Calculated properties

Ba₂HfOS₃ [Immm, orthorhombic] / MACE-MPA-0 (machine-learned potential) / lowest zone-center optical phonon frequency (negative if imaginary): -65.35 cm-1
Zr2TiN2 [C2/m] / PET-OMAD-S (machine-learned potential) / lowest zone-center optical phonon frequency (negative if imaginary): 166.3 cm-1